{"compound": "Fd-3m NdMg2 (100)/Fm-3m PbSe (100) interface", "method": "r²SCAN+rVV10", "remark": "this method failed a lab check: work of separation", "W_sep [J/m2]": 1.78}